DFT results

According to DFT (r2SCAN), LaLuOs4P4 [P4/mmm] has a heat of formation of -0.85 eV atom⁻¹.

At the r²SCAN+rVV10 level, Bi2IrI3 [C2/m] shows a heat of formation of -0.20 eV atom⁻¹.

At the DFT (r2SCAN) level, Cs2TlF5 [#71] shows a heat of formation of -2.50 eV atom⁻¹.

According to DFT-PBE, TiTa2O6 [P42/mnm] has a heat of formation of -2.76 eV atom⁻¹.